Simulation summary

| Crystal | Case | Functional | Remark | Result |
|---|---|---|---|---|
| MoOCl3(ads) → MoOCl2(ads) + Cl(ads) on the Mo(321) surface | - | harmonic transition-state theory on optB88-vdW//rev-vdW-DF2 | the same calculation in rev-vdW-DF2 missed its lab check on barriers; it probably has a faster way to split; no saddle, as the path falls straight to the products | log10(k1/s⁻¹), forward step, T = 200 °C 12.5; log10(k1/s⁻¹), forward step, T = 300 °C 12.5; log10(k1/s⁻¹), forward step, T = 400 °C 12.5; 300 °C reverse rate constant per site at unit coverages, log10(k/s⁻¹) 5.8; log10 of the probability of reaction per surface impingement from the gas at 300 °C 0.0 |
| the reaction CH3CH2C* → CH3CHC* + H* on Si-terminated TaSi2(10-12) | - | harmonic transition-state theory on RPBE//rev-vdW-DF2 | - | log10(k1/s⁻¹), forward step, T = 200 °C 4.2; log10(k1/s⁻¹), forward step, T = 300 °C 5.7; log10(k1/s⁻¹), forward step, T = 400 °C 6.8; 300 °C reverse rate constant per site at unit coverages, log10(k/s⁻¹) 7.3 |
| formation of CH3C(O)CHC(CH2)O* + OH* from acac* + O* on the Ru(10-15) facet | acac: acetylacetonate | harmonic transition-state theory on RPBE//rev-vdW-DF2 | - | lg(kf/s⁻¹) at 200 °C, site-normalised, unit coverages -2.1; lg(kf/s⁻¹) at 300 °C, site-normalised, unit coverages 0.5; lg(kf/s⁻¹) at 400 °C, site-normalised, unit coverages 2.3; 300 °C reverse rate constant per site at unit coverages, log10(k/s⁻¹) 4.6 |
| conversion of cyclo[CH2CH2CH2CH2CH2CH2CHCH]* to cyclo[CH2CH2CH2CHCH2CH2CHCH]* + H* over PtSi(011) (Si-terminated, axes chosen so that b < a < c) | - | harmonic transition-state theory on rev-vdW-DF2 | this method missed its lab check on barriers | log10(k1/s⁻¹), forward step, T = 200 °C -9.7; log10(k1/s⁻¹), forward step, T = 300 °C -5.8; log10(k1/s⁻¹), forward step, T = 400 °C -3.0; 300 °C reverse rate constant per site at unit coverages, log10(k/s⁻¹) -7.9; log10 of the probability of reaction per surface impingement from the gas at 300 °C -8.4 |